DFT results

Within GGA-PBEsol, Al₄GeO₈ in C2/m, monoclinic is found to have an average electron effective mass of 0.41 m0. A 2D form of 2H-molybdenum ditelluride in P6₃/mmc, hexagonal (1-layer) was studied in vdW-DF-cx, where its average electron effective mass equals 0.57 m0. A sheet of In2TeSe in R3m (3 layers) was studied in PBEsol+D3(BJ), where its average electron effective mass equals 0.13 m0. Within PBE+D3(BJ), Cd2I3Cl in R-3m is found to have an average electron effective mass of 0.45 m0. ordered Si₀.₅Ge₂.₅N₄ in R-3m, rhombohedral was studied in PBE+D3(BJ), where its average electron effective mass equals 0.41 m0. Within rev-vdW-DF2, a 2D form of WSeTe in P6₃mc, hexagonal (3L) (remark: doubtful: the gap is so narrow that the bands may be inverted) is found to have an average electron effective mass of 0.53 m0. LuTaO₄ (lutetium tantalate) in C2/m, monoclinic was studied in r²SCAN, where its average electron effective mass equals 1.06 m0. Within GGA-PBEsol, Mg₆TeSeO₁₂ in R-3, rhombohedral is found to have an average electron effective mass of 0.48 m0. Within PBEsol+D3, K4AgAuSb2 in C2/m is found to have an average electron effective mass of 0.33 m0. Within DFT-LDA, a 2D form of rhombohedral tungsten disulfide (2L) is found to have an average electron effective mass of 0.31 m0. Within GGA-PBE, Al2Ga4P3As3 in P1 is found to have an average electron effective mass of 0.10 m0. Ge₂ZrTiO₈ in I-4, tetragonal was studied in GGA-PBEsol (remark: doubtful), where its average electron effective mass equals 6.39 m0.